## platinum digermanide [Pnnm, #58]
DFT-PBE results
average DOS within approximately ±0.2 eV of the Fermi level: 0.351 states/eV per atom

## nickel monoarsenide, slab cut parallel to the (10-10) plane, about 9 Å thick, with antimony in place of the outermost arsenic
DFT-PBEsol results
average DOS within approximately ±0.2 eV of the Fermi level: 0.701 states/eV per atom

## Ti2CN [R-3m, #166], (10-10) surface, thickness t = 5.2 Å
DFT-PBEsol results
average DOS within approximately ±0.2 eV of the Fermi level: 0.644 states/eV per atom

## rocksalt zirconium(IV) carbide, (001) surface, thickness t = 11.8 Å
DFT-PBE results
average DOS within approximately ±0.2 eV of the Fermi level: 0.171 states/eV per atom

## AlZr2N3 [I4/mmm, #139], (001) surface, thickness t = 6.7 Å
DFT-r2SCAN results
average DOS within approximately ±0.2 eV of the Fermi level: 0.340 states/eV per atom

## Sb3In2 [P-3m1, #164]
AM05 results
average DOS within approximately ±0.2 eV of the Fermi level: 0.463 states/eV per atom

## ordered In0.75Ga0.25Bi [I-42m, #121]
DFT-PBEsol results
average DOS within approximately ±0.2 eV of the Fermi level: 0.275 states/eV per atom

## Cu, (110) film, about 11 Å thick, with Sb for the outermost Cu
DFT-PBEsol results
average DOS within approximately ±0.2 eV of the Fermi level: 0.306 states/eV per atom

## B20 chromium monosilicide, (001) surface, thickness t = 4.6 Å
DFT-PBE results
remark: doubtful
average DOS within approximately ±0.2 eV of the Fermi level: 0.633 states/eV per atom

## W [Im-3m], (110) surface, 11.2 Å film
LDA+SOC results
average DOS within approximately ±0.2 eV of the Fermi level: 0.659 states/eV per atom

## rutile vanadium(IV) oxide, (001) surface, thickness t = 5.6 Å
vdW-DF results
average DOS within approximately ±0.2 eV of the Fermi level: 0.506 states/eV per atom
degree of spin polarisation around EF: 99.96 %
maximum spin magnetic moment on a single atom: 1.154 Bohr magnetons

## RuCo [Cmcm, #63]
DFT (LDA) results
average DOS within approximately ±0.2 eV of the Fermi level: 1.267 states/eV per atom
⟨vF⟩: 2.575 10⁵ m/s

## Ni2CoFe [Pmmm, #47]
DFT-PBEsol results
average DOS within approximately ±0.2 eV of the Fermi level: 0.870 states/eV per atom
⟨vF⟩: 3.018 10⁵ m/s
degree of spin polarisation around EF: -62.66 %
maximum spin magnetic moment on a single atom: 2.612 Bohr magnetons

## titanium monosilicide, slab cut parallel to the (010) plane, slab thickness of about 8 Å
DFT-PBEsol results
average DOS within approximately ±0.2 eV of the Fermi level: 0.873 states/eV per atom

## Mo2W [Fmmm, #69]
DFT-PBE results
average DOS within approximately ±0.2 eV of the Fermi level: 0.579 states/eV per atom
⟨vF⟩: 7.118 10⁵ m/s

## RhIr3 [C2/m, #12], (010) surface, thickness t = 4.1 Å
DFT-PBEsol results
average DOS within approximately ±0.2 eV of the Fermi level: 1.732 states/eV per atom

## Ti2ZrN3 [I4/mmm, #139], (110) surface, thickness t = 8.7 Å
DFT-PBEsol results
average DOS within approximately ±0.2 eV of the Fermi level: 0.486 states/eV per atom

## hexagonal close-packed yttrium, (10-11) surface, thickness t = 10.9 Å
DFT-PBEsol results
average DOS within approximately ±0.2 eV of the Fermi level: 2.135 states/eV per atom

## ordered W0.5Mo0.5Si2, slab cut parallel to the (100) plane, thickness ≈ 8 Å, indexed as {001} in the underlying tetragonal cell
optB86b-vdW results
average DOS within approximately ±0.2 eV of the Fermi level: 0.544 states/eV per atom

## NiCu4Al5 [Cm], (010) surface, 4.1 Å film
DFT-PBE results
remark: doubtful
average DOS within approximately ±0.2 eV of the Fermi level: 0.436 states/eV per atom

## α-moly disilicide [I4/mmm, #139]
DFT (LDA) results
average DOS within approximately ±0.2 eV of the Fermi level: 0.083 states/eV per atom

## alpha-CrSr2O4, (001) surface, thickness t = 12.7 Å
DFT-r2SCAN results
average DOS within approximately ±0.2 eV of the Fermi level: 0.470 states/eV per atom
degree of spin polarisation around EF: 100 %
maximum spin magnetic moment on a single atom: 1.997 Bohr magnetons

## AgAl3 [Pm-3m, #221]
DFT-PBE results
average DOS within approximately ±0.2 eV of the Fermi level: 0.348 states/eV per atom
⟨vF⟩: 12.94 10⁵ m/s

## Au3Pd [I4/mmm, #139], (100) surface, thickness t = 8.1 Å
DFT-PBEsol results
average DOS within approximately ±0.2 eV of the Fermi level: 0.356 states/eV per atom

## WSiC2 [R3m, #160], (11-20) surface, thickness t = 7.7 Å
rev-vdW-DF2 results
average DOS within approximately ±0.2 eV of the Fermi level: 0.403 states/eV per atom

## CuSnO2 [P4/nmm, #129]
DFT-PBEsol results
average DOS within approximately ±0.2 eV of the Fermi level: 0.336 states/eV per atom

## Ag2Li [P-3m1, #164], (0001) surface, thickness t = 6.9 Å
DFT-PBE results
average DOS within approximately ±0.2 eV of the Fermi level: 0.318 states/eV per atom

## B2 cobalt monosilicide, (110) surface, thickness t = 7.8 Å
DFT-PBE results
average DOS within approximately ±0.2 eV of the Fermi level: 0.602 states/eV per atom
degree of spin polarisation around EF: 7.69 %
maximum spin magnetic moment on a single atom: 0.464 Bohr magnetons

## TiGeSb [P4/nmm, #129], (100) surface, thickness t = 7.4 Å
DFT-PBE results
average DOS within approximately ±0.2 eV of the Fermi level: 0.738 states/eV per atom

## TiHfC [Cmmm, #65], (010) surface, thickness t = 15.3 Å
DFT-PBEsol results
average DOS within approximately ±0.2 eV of the Fermi level: 0.639 states/eV per atom

## NiFeB2 [P21/m, #11], (010) surface, thickness t = 4.5 Å
DFT-PBE results
remark: doubtful
average DOS within approximately ±0.2 eV of the Fermi level: 0.717 states/eV per atom

## Ta2PdS4Se2 [Cm, #8], 2D sheet, 1 ML
DFT-PBEsol results
average DOS within approximately ±0.2 eV of the Fermi level: 0.149 states/eV per atom